Simulation summary

DD-RSH-CAM run on diamond-cubic Ge (Fd-3m), vanadium (V, which isn't a vacancy) on Ge's site finished: distance from the V atom to its nearest neighbour, Ge (charge 0) = 2.51 Å, displacement of the V atom from the lattice site (charge 0) = 0.33 Å, distance from the V atom to its nearest neighbour, Ge (charge -1) = 2.46 Å, displacement of the V atom from the lattice site (charge -1) = 0.15 Å